{"compound": "4H-silicon carbide", "space_group": "P6_3mc", "system": "Sc–vacancy defect pair (Sc_{Si}–V_{C}), 4H polytype, charge -2, spin 1/2, on the hexagonal site of C and the quasi-cubic site of Si, about Cs symmetry, nucleus: Si with 4 C at 1.87 to 1.89 Å, 5.83 Å from the atom with the most spin, mean of 2 alike", "method": "hybrid DFT (HSE06)", "remark": "rough, as it's sensitive to the k-mesh; the isotropic part lacks core polarization", "principal ²⁹Si hyperfine value (smallest in size) [MHz]": -9.14, "principal ²⁹Si hyperfine value (middle in size) [MHz]": -9.23, "principal ²⁹Si hyperfine value (largest in size) [MHz]": -10.3}
{"compound": "diamond cubic silicon", "space_group": "Fd-3m", "system": "N–S defect pair (N_{Si}–S_{Si}), charge 0, spin 1/2, about C3v symmetry, nucleus: Si with 1 N at 1.83 Å and 3 Si at 2.36 to 2.42 Å, 4.58 Å from the atom with the most spin, mean of 3 alike", "method": "hybrid DFT (HSE06)", "remark": "the cell is far too small for this state; sensitive to the k-mesh; rough, as it's sensitive to the k-mesh; the isotropic part lacks core polarization", "principal ²⁹Si hyperfine value (smallest in size) [MHz]": -3.82, "principal ²⁹Si hyperfine value (middle in size) [MHz]": -4.05, "principal ²⁹Si hyperfine value (largest in size) [MHz]": -7.19}
{"compound": "α-quartz silica", "space_group": "P3_221", "system": "As–Sn defect pair (As_{Si}–Sn_{Si}), charge 0, spin 1/2, about C1 symmetry, nucleus: Si with 4 O at 1.61 to 1.62 Å, 3.15 Å from the atom with the most spin", "method": "hybrid DFT (HSE06)", "remark": "this charge is never the stable one; the isotropic part lacks core polarization", "principal ²⁹Si hyperfine value (smallest in size) [MHz]": -17.1, "principal ²⁹Si hyperfine value (middle in size) [MHz]": -17.2, "principal ²⁹Si hyperfine value (largest in size) [MHz]": -26.3}
{"compound": "β-silicon nitride", "space_group": "P6_3/m", "system": "Si–Ti defect pair (Si_{N}–Ti_{Si}), charge 0, spin 1/2, on the N site with 3 Si at a mean 1.73 Å, about Cs symmetry, nucleus: Si with 4 N at 1.71 to 1.75 Å, 3.62 Å from the atom with the most spin, mean of 2 alike", "method": "hybrid DFT (HSE06)", "remark": "the isotropic part lacks core polarization", "principal ²⁹Si hyperfine value (smallest in size) [MHz]": -4.38, "principal ²⁹Si hyperfine value (middle in size) [MHz]": -4.46, "principal ²⁹Si hyperfine value (largest in size) [MHz]": -5.92}